DFT results

HSE06 gives molybdenum monocarbide (MoC) (P63/mmc) (using the MoN cell parameters) a computed energy band gap of 0.00 eV. Experimentally, unstrained MoC (NaCl type, Fm-3m) has a band gap of 0 eV (a metal, no gap). r2SCAN predicts that Ni5PtCoFe3 (Pm) has an average volume per atom of 11.5 Å³ per atom. rVV10 gives C16H11N3 (P-1) (pressure: 2 GPa) (remark: doubtful) an electron effective mass of 4.54 m₀. HSE06 gives MnMg3O4 (Pmmm) (under biaxial strain of +1.6% in the (010) plane, other dimensions fixed) a net spin moment of 0.00 μB/atom. HSE06 gives Ga2Al4P3Sb3 (P-4m2) (-2.4% biaxial strain in the (001) plane) a computed energy band gap of 1.01 eV. PBEsol predicts that ordered Al0.2Ga0.8P0.2As0.8 (R3m) has a computed energy band gap of 0.80 eV. r2SCAN+D3(BJ) gives C18H10Cl2O2Se2 (P-1) (remark: doubtful) a hole eff. mass (directional harmonic avg.) of 5.649 m₀. GW (G0W0 from r2SCAN) predicts that Cr2CaS4 (P2/m) (↑↑ spin arrangement) (remark: doubtful) has a computed energy band gap of 1.82 eV.